DFT results

EAM (force field) run on Co2 Fe2 Ni1 Pt1 [P-3m1] finished: atomic volume = 11.4 Å³/atom
r2SCAN+SOC run on B3 Ta1 Ti1 [Cmcm], (001) surface plane, 7.7-Å-thick slab finished: work function = 4.29 eV
r²SCAN run on Ge2 Hf3 [P4/mbm] finished: lattice parameter along the a axis = 7.111 angstrom, unit-cell edge length c = 3.708 angstrom [expt.: a = 7.06, c = 3.72 Å (U3Si2 type)]
HSE run on SrMgO2 [P3121] finished: E_form = -2.67 eV atom⁻¹
r²SCAN run on Al3 Ni1 [Pnma] finished: lattice parameter along the a axis = 6.551 angstrom, b-axis length = 7.303 angstrom, unit-cell edge length c = 4.778 angstrom, D_calc = 4.058 g/cc, average nearest-neighbor distance ⟨dNN⟩ = 2.426 angstrom, minimum nearest-neighbour distance = 2.426 angstrom [expt.: a = 6.61 Å (ε, oP16, on the paper's own axes), density = 3.95 g/cm³ (ε)]
r²SCAN run on Al4 As7 Ga3 In1 Sb1 [P1] finished: atomic volume = 24.3 Å³/atom
GGA-PBEsol run on Cd2 S4 Se1 Zn3 [Imm2] finished: lowest zone-center optical phonon frequency (negative if imaginary) = 42.36 cm⁻¹
GGA-PBEsol run on Ge2 Mg1 Ru2 [I4/mmm], (100) surface plane, 4.2-Å-thick slab (remark: doubtful) finished: mean density of states in a window of roughly ±0.2 eV centred on EF = 1.132 states/eV per atom
optB88-vdW run on VMo3, (010) film, about 9 Å thick ({110} on the underlying cubic axes), with Ta for the outermost V finished: work function = 4.65 eV
r²SCAN run on Cu2AsSe2S [Cmc21], (010) surface, 11.0 Å film finished: average nearest-neighbor distance ⟨dNN⟩ = 2.268 angstrom, z_max − z_min of the slab's atomic positions = 9.023 angstrom, minimum nearest-neighbour distance = 2.197 angstrom
mBEEF run on Nb6 Pd3 Pt1 Ta6 [R3] finished: mean density of states in a window of roughly ±0.4 eV centred on EF = 1.011 states/eV per atom
HSE run on As1 Ga1 In1 Sb1 [P2221], (110) surface plane, 17.3-Å-thick slab finished: calculated electronic band gap = 0.95 eV